La<sub>3</sub>ScIn<sub>4</sub> (I4mm); SevenNet-0 (machine-learned potential); softest optical mode frequency at q = 0 (negative if unstable): 41.82 cm⁻¹
HfMoN<sub>2</sub> (P-6m2); PBE (remark: without LO-TO splitting); top zone-centre optical mode: 495 cm⁻¹